Calculated properties

SevenNet-0+D3(BJ) (machine-learned potential) predicts that AlGaInScSe₆ (R3) has a lowest zone-center optical phonon frequency (negative if imaginary) of 37.52 cm⁻¹.
MACE-MPA-0 (machine-learned potential) predicts that HfSc3Zn8 (P3m1) has a lowest zone-center optical phonon frequency (negative if imaginary) of 65.89 cm⁻¹.
HSE06 gives Bi₂SnZr₆ (P6̄2m) a lowest zone-center optical phonon frequency (negative if imaginary) of 70.48 cm⁻¹.
PBEsol gives Pt₆MnCd₅ (Immm) a lowest zone-center optical phonon frequency (negative if imaginary) of 70.37 cm⁻¹.
LDA predicts that TiGe (Cmmm) has a lowest zone-center optical phonon frequency (negative if imaginary) of 81.39 cm⁻¹.
HSE06 gives RhCoTa₄ (F4̄3m) (remark: not the ground state; doubtful) a lowest zone-center optical phonon frequency (negative if imaginary) of -37.73 cm⁻¹.
PET-OMat-S (machine-learned potential) gives Cu2ZnGeSe4 (Pmn21) a lowest zone-center optical phonon frequency (negative if imaginary) of 45.85 cm⁻¹.
MACE-MPA-0 (machine-learned potential) predicts that AlGaRh₂V₂ (P6̄m2) has a lowest zone-center optical phonon frequency (negative if imaginary) of -99.26 cm⁻¹.
PBEsol predicts that NiPd₅ (C2/m) has a lowest zone-center optical phonon frequency (negative if imaginary) of 99.59 cm⁻¹.
LDA predicts that Na₂CsP (Fm3̄m) has a lowest zone-center optical phonon frequency (negative if imaginary) of 87.33 cm⁻¹.
PBEsol predicts that La2NiPtGa4Al8 (I4/mmm) has a lowest zone-center optical phonon frequency (negative if imaginary) of 79.33 cm⁻¹.
rVV10 predicts that C₃H₃BrN₂O₃ (P2₁/m) has a lowest zone-center optical phonon frequency (negative if imaginary) of 38.69 cm⁻¹.
MACE-MPA-0 (machine-learned potential) predicts that BiPtMgLi (F4̄3m) has a lowest zone-center optical phonon frequency (negative if imaginary) of 70.83 cm⁻¹.
PBEsol predicts that SnFeMn₂ (P4/mmm) has a lowest zone-center optical phonon frequency (negative if imaginary) of 154.6 cm⁻¹.
PET-OMat-S (machine-learned potential) predicts that InCu₃BaS₄ (Ama2) has a lowest zone-center optical phonon frequency (negative if imaginary) of 20.49 cm⁻¹.
HISS gives KHI₂ (R3̄m) a lowest zone-center optical phonon frequency (negative if imaginary) of -91.88 cm⁻¹.